DFT results

[TASK] an In vacancy near the interface of Al2O3 on As-terminated In0.5Ga0.5As(001), 2.3 Å into the In0.5Ga0.5As from interface 2, the lower As-terminated (001) face of In0.5Ga0.5As against Al2O3, at a site bonded to 4 As (remark: one site in one model; shallow levels aren't counted; the defect moves or rebonds away from this site; includes a wider rearrangement of the stack): thermodynamically stable charge state for EF at the In0.5Ga0.5As valence band maximum = 1 e, stable charge q at the In0.5Ga0.5As conduction-band edge Fermi level position = -2 e